Crystal  Theory  Remark  Bond dissociation energy D_0 [eV]
gas-phase dissociation SbCl3(NHMe2) → SbCl3 + HNMe2  r2SCAN-D4//ωB97X-D3(BJ)  not checked against measurements  0.63